Simulation summary

SrCa<sub>3</sub>Rh<sub>4</sub>Sn<sub>4</sub> (I4mm) | SevenNet-l3i5 (machine-learned potential) | atomic volume: 25.3 A^3/atom
AgCs2AlF6 (Fm-3m) | DFT-r2SCAN | atomic volume: 16.4 A^3/atom
AuAg (P-6m2) | DFT-PBEsol | atomic volume: 16.8 A^3/atom
Si<sub>2</sub>GeSn (Fmm2), +0.5% uniaxial strain along [001] | GFN1-xTB (tight binding) | atomic volume: 26.0 A^3/atom
ZrNH (F-43m) | DFT-PBEsol | atomic volume: 10.3 A^3/atom
MoRuIrSi<sub>3</sub> (Pmm2) | DFT-r2SCAN | atomic volume: 15.8 A^3/atom
Cd<sub>5</sub>SSe<sub>4</sub> (R3m) | DFT-PBEsol | atomic volume: 27.4 A^3/atom
ZnSeF (C2), +0.8% biaxial strain in the (001) plane | r2SCAN+D3(BJ)-ATM | atomic volume: 20.4 A^3/atom